When Mn2AlGe2 (space group Cmce, #64) is calculated with r2SCAN meta-GGA, the formation energy from the elements is -0.10 eV atom⁻¹. When AsTeF (space group Cmc2_1, #36) is calculated with r2SCAN+rVV10, the formation energy from the elements is -0.90 eV atom⁻¹. When NbCr4C3 (space group R-3m, #166) is calculated with r2SCAN meta-GGA, the formation energy from the elements is -0.10 eV atom⁻¹. We ran r2SCAN meta-GGA on Mo9Si (space group P2/m, #10) and found that its formation energy from the elements is -0.01 eV atom⁻¹. When Ti3BiN (space group Pm-3m, #221) is calculated with r2SCAN meta-GGA, the formation energy from the elements is -0.78 eV atom⁻¹. We ran r2SCAN meta-GGA on YMgScZrO6 (space group R3, #146) and found that its formation energy from the elements is -3.59 eV atom⁻¹. We ran r2SCANh on monoclinic Y2O3 (space group C2/m) and found that its formation energy from the elements is -3.86 eV atom⁻¹. When Y2O3 (Ia-3) is measured, the formation enthalpy is -1906 kJ/mol (298 K). When TiMoSi2 (space group Cm) (no spin) is calculated with r2SCAN meta-GGA, the formation energy from the elements is -0.42 eV atom⁻¹.